First-principles data

- gallium nitride, interstitial Li paired with Fe substituting for Ga, charge 0, spin 2, about Cs symmetry, nucleus: Ga with 4 N at 1.91 to 1.97 Å, 3.19 Å from the atom with the most spin: DD-PBE0 on HSE06 geometries (remark: the isotropic part lacks core polarization) Fermi contact term for ⁶⁹Ga 10.0 MHz, axial hyperfine coupling constant b of ⁶⁹Ga (with A∥ = a + 2b) 0.85 MHz
- β-gallium(III) oxide in C2/m, W substituting for Ga, charge 0, spin 3/2, on the Ga site with 6 O at a mean 2.00 Å, about Cs symmetry, nucleus: Ga with 6 O at 1.93 to 2.09 Å, 3.13 Å from the atom with the most spin, mean of 2 alike: r²SCAN on HSE06 geometries (remark: the isotropic part lacks core polarization; in a test radical the isotropic part was over 25% off the all-electron value) Fermi contact term for ⁶⁹Ga 77.0 MHz, axial hyperfine coupling constant b of ⁶⁹Ga (with A∥ = a + 2b) 0.75 MHz